compound & case & functional & remark & result \\
\hline
a-In-Zn-O (cation ratio In:Zn = 2:1) & O atom (neighbours Zn at 1.94 Å (which has 4 O), Zn at 1.95 Å (4 O), Zn at 1.96 Å (4 O), Zn at 1.97 Å (4 O); 2.59 Å from the defect) at an O vacancy holding one H (charge +1; as H on metal; the missing O was bonded to 2 In and 2 Zn; nearest metals Zn at 2.2 Å, Zn at 2.3 Å, In at 2.3 Å, In at 2.6 Å and In at 3.0 Å) & r2SCAN & such values missed their lab check; a learned potential made the glass & ¹⁷O quadrupole coupling constant (C_Q) 0.64 MHz; η$_Q$ 0.76 \\
a-Ga-Zn-O (cation ratio Ga:Zn = 5:1) & O atom (bonded to 2 Ga and 1 Zn at 1.84 to 1.97 Å), defect-free, melt-quenched sample 4 & HSE06 on r2SCAN geometries & such values missed their lab check; a learned potential made the glass & ¹⁷O quadrupole coupling constant (C_Q) 5.81 MHz \\
vertical stack of monolayer PtS$_2$ (top) and polar monolayer CuGaP$_2$Se$_6$ (bottom) & √3×√3 supercell stacked on 1×1 with a 30° rotation, lattice mismatch taken up by the polar layer, whose dipole points away from the PtS$_2$ on its side without Cu & r2SCAN+rVV10 & not checked against measurements; the polarity is only the starting one, as the polar layer doesn't keep both & ΔE$_v$ (PtS$_2$ edge minus polar-layer edge) -1.140 eV; E$_{VBM}$(PtS$_2$) − E$_{vac}$(below the polar layer) -6.147 eV; ΔE$_C$ (PtS$_2$ − polar layer) -0.107 eV; conduction band minimum of PtS$_2$ relative to the vacuum level below the polar layer -4.229 eV \\
C dangling bond (backed by three C, a C on a Si site of the top layer) with As in place of the C near the interface of SiO2 on the polar faces of 4H-SiC (model 4) & depth 1.1 Å in the 4H-SiC, SiO$_2$ on Si-face (0001), interface 1 & HSE06 & one site in one model; shallow levels aren't counted & favored charge state with the Fermi energy at the 4H-SiC VBM 1 e; lowest-formation-energy charge state at the 4H-SiC conduction band minimum 0.00 e \\